Calculated properties

| crystal | symmetry | system | functional | remark | isotropic part of the ¹³⁹La hyperfine tensor [MHz] | anisotropic ¹³⁹La hyperfine coupling constant b (A∥ = a + 2b) [MHz] |
|---|---|---|---|---|---|---|
| hexagonal La2O3 | P-3m1 | interstitial O, charge -1, spin 1/2, about C2h symmetry, nucleus: La with 8 O at 2.35 to 2.85 Å, 2.65 Å from the atom with the most spin, mean of 4 alike | hybrid DFT (HSE06) | this charge is never the stable one; the isotropic part lacks core polarization | -13.5 | 1.74 |